| compound | symmetry | system | method | remark | ΔHf [eV atom⁻¹] |
|---|---|---|---|---|---|
| WReSe4 | Pm | - | r2SCAN+rVV10 | doubtful: it includes the strain energy of another functional's geometry | -0.44 |
| RhCo | R-3m | - | PET-OMat-S (machine-learned potential) | - | 0.07 |
| NiPtAg2Cu4 | P4/mmm | - | PET-OMat-S (machine-learned potential) | - | 0.04 |
| Fe2Pt3PdNi2 | Pmm2 | - | DFT-r2SCAN | doubtful: it includes the strain energy of another functional's geometry | -0.23 |
| SrV2F10 | C2 | - | PBE+U | - | -3.34 |
| Hf3GeO8 | C2/m | - | MS2 | doubtful: it includes the strain energy of another functional's geometry | -3.16 |
| ordered AuIn1.25Ga0.75 | P-43m | - | DFT (LDA) | doubtful: it includes the strain energy of another functional's geometry | -0.16 |
| MgZn2O3 | P63mc | - | DFT-PBEsol | - | -1.90 |
| HgPbSTe | P3m1 | - | DFT-PBEsol | - | -0.25 |
| SnReS2Se2 | P3m1 | - | optB88-vdW | - | -0.12 |
| ordered Hg0.5Zn0.5SnO2 | P4/nmm | - | SevenNet-l3i5 (machine-learned potential) | doubtful: it includes the strain energy of another functional's geometry | -0.90 |
| Eu2Fe17B3 | R-3m | - | PBE+U | - | 0.05 |
| ordered Bi2Se1.5Te1.5 | - | two-dimensional (2D) nanosheet | revTPSS | doubtful: it includes the strain energy of another functional's geometry | -0.34 |
| ordered Sn0.5Ge0.5OS | Cmmm | - | SevenNet-0 (machine-learned potential) | - | -0.76 |
| W3GeV5 | Fmm2 | - | SevenNet-0 (machine-learned potential) | - | -0.17 |
| Fe4Co3Pd | Cmmm | - | DFT-PBE | - | -0.01 |